a-HfO2 with a surface OH coverage of 6.7 per nm², reaction O-[C3H9Si]* + HfCl4 → O-HfCl3* + [C3H9Si]Cl at a full inhibitor layer of (dimethylamino)trimethylsilane (bound by SiMe3(NMe2) + H* → SiC3H9* + C2H7N; 2.5 per nm²), less one molecule per cell,, supercell area 1.19 nm², p_gas = 10 Pa | transition-state theory on r2SCAN+rVV10 (remark: not checked against measurements; one patch of a glass that a learned potential made; with estimated vibrations) | log10 of the site-normalized net reaction rate in s⁻¹ at 150 °C, with competing channels neglected -14.6 | log10 of the site-normalized net reaction rate in s⁻¹ at 250 °C, with competing channels neglected -9.3 | log10 of the site-normalized net reaction rate in s⁻¹ at 350 °C, with competing channels neglected -5.7
amorphous SiO2 surface at a coverage of 4.1 OH per nm², C atom (in C4H12N, which has no bond to the surface; bonded to 3 H and C; 2.0 Å below the adsorbate-free surface's top heavy atom) of reacted HNEt2 (turned into C4H12N (with H from the slab, with no bond to the surface)), at a coverage of 0.69/nm² | r2SCAN+rVV10 (remark: one small patch, and a learned potential made the glass; the surface is metastable, as it has a lower form; other products may be lower) | length of the C–H bond 1.09 Å | length of the C–C bond 1.51 Å
monoclinic Ni3 Sn4 (No. 12), r2SCAN-relaxed structure, b < c < a | DFT (r2SCAN) | resistivity-mean free path product ρλ in the constant-λ approximation (from the orientationally averaged conductivity) 14.2 ×10⁻¹⁶ Ω m²
In-Ga-Zn oxide (amorphous, 5:1:6 metal atomic ratio), In atom (bonded to 5 O and 1 H; to 6 O without the defect; 1.83 Å from the defect) at an O vacancy holding one H (charge -1; as H on metal; the missing O was bonded to 1 In, 1 Ga and 2 Zn; nearest metals Zn at 1.9 Å, Ga at 1.9 Å, In at 2.2 Å, Zn at 2.3 Å and Zn at 3.4 Å) | HSE06 on r2SCAN geometries (remark: such values missed their lab check, which had only other elements; a learned potential made the glass; it may ionize in a larger cell; metals trap two of the electrons, and in HSE06 such forms are almost never as stable as charge +1; the sign means little, as η is near 1) | ¹¹⁵In NQCC (C_Q) -140 MHz